We ran GGA-PBEsol on Mn7Ir (I4/mmm) (remark: doubtful) and found that its D(E) averaged from about 0.2 eV below to about 0.2 eV above E_F is 1.123 states/eV per atom, its spin polarization around the Fermi energy is -3.25 %, its G_Hill is 136.3 GPa, its Hill-averaged Young's modulus is 331.9 GPa, its c11 is 289.9 GPa and its c12 is 139.4 GPa.
We ran GGA-PBEsol on Y3Fe2Hg (P4/mmm) (remark: not the ground state) and found that its D(E) averaged from about 0.2 eV below to about 0.2 eV above E_F is 1.372 states/eV per atom, its spin polarization around the Fermi energy is -57.74 %, its G_Hill is 26.87 GPa, its Hill-averaged Young's modulus is 71.36 GPa, its c11 is 105.2 GPa and its c12 is 40.78 GPa.
We ran r²SCAN on ZnSb2 (Immm) and found that its D(E) averaged from about 0.2 eV below to about 0.2 eV above E_F is 0.509 states/eV per atom.
When Ca2AuCu (P4/mmm) is calculated with HSE06, the D(E) averaged from about 0.2 eV below to about 0.2 eV above E_F is 0.695 states/eV per atom and the Fermi velocity averaged over the Fermi surface is 5.910 10⁵ m/s.
When Ti2Cd (I4/mmm) (on the lattice of Ti2Zn) is calculated with SCAN, the D(E) averaged from about 0.2 eV below to about 0.2 eV above E_F is 0.807 states/eV per atom and the Fermi velocity averaged over the Fermi surface is 3.049 10⁵ m/s.
When Sc2HfCu (P4/mmm) is calculated with HSE06, the D(E) averaged from about 0.2 eV below to about 0.2 eV above E_F is 0.897 states/eV per atom and the Fermi velocity averaged over the Fermi surface is 3.006 10⁵ m/s.
When GaBiS2 (P2/c) (on the lattice of AlBiS2) is calculated with r²SCAN, the D(E) averaged from about 0.2 eV below to about 0.2 eV above E_F is 0.115 states/eV per atom.
When Hg4SSe3 (Pmmm) is calculated with GGA-PBEsol (remark: doubtful), the D(E) averaged from about 0.2 eV below to about 0.2 eV above E_F is 0.448 states/eV per atom.
We ran GGA-PBEsol on W2Ru (P4/mmm) and found that its D(E) averaged from about 0.2 eV below to about 0.2 eV above E_F is 1.129 states/eV per atom, its direction-averaged ω_p is 5.362 eV, its ab-plane unscreened plasma frequency is 5.353 eV, its ħω_p,c is 5.380 eV, its ρ_0λ averaged over transport directions is 7.289 10⁻¹⁶ Ω m² and its ρλ figure of merit for basal-plane transport is 6.870 10⁻¹⁶ Ω m².
When TiNbVW (F-43m) (+1.5% biaxial strain in the (001) plane) is calculated with vdW-DF3-opt2, the D(E) averaged from about 0.2 eV below to about 0.2 eV above E_F is 1.678 states/eV per atom, the Fermi velocity averaged over the Fermi surface is 3.777 10⁵ m/s, the total energy per atom referenced to zero strain is 5.000 meV atom⁻¹ and the mean in-plane normal stress in the tension-positive convention is 3.478 GPa.
We ran r²SCAN on IrRh (Pmmn) and found that its D(E) averaged from about 0.2 eV below to about 0.2 eV above E_F is 1.056 states/eV per atom, its direction-averaged ω_p is 8.842 eV and its ρ_0λ averaged over transport directions is 4.323 10⁻¹⁶ Ω m².
We ran r²SCAN on YMoC2 (P6_3/mmc) (on the lattice of ScMoC2) and found that its D(E) averaged from about 0.2 eV below to about 0.2 eV above E_F is 0.397 states/eV per atom.
When TiPt2Se4Te2 (P-3m1) (+1% uniaxial strain along [11-20]) is calculated with r²SCAN+rVV10, the D(E) averaged from about 0.2 eV below to about 0.2 eV above E_F is 0.299 states/eV per atom, the spin polarization around the Fermi energy is 65.83 % and the largest on-site spin moment is 0.311 μB.
We ran r²SCAN+SOC on C15 TaV2 (Fd-3m) (-3% uniaxial strain along [110]) and found that its D(E) averaged from about 0.2 eV below to about 0.2 eV above E_F is 1.235 states/eV per atom, its total energy per atom referenced to zero strain is 4.681 meV atom⁻¹ and its uniaxial stress (+ tensile, − compressive) is -3.668 GPa.
We ran HSE06 on Ca2Pd2In (Immm) and found that its D(E) averaged from about 0.2 eV below to about 0.2 eV above E_F is 0.426 states/eV per atom.
When WMoRu5Cu (Amm2) (on the lattice of WMoRu5Ag) is calculated with r²SCAN+SOC, the D(E) averaged from about 0.2 eV below to about 0.2 eV above E_F is 0.797 states/eV per atom.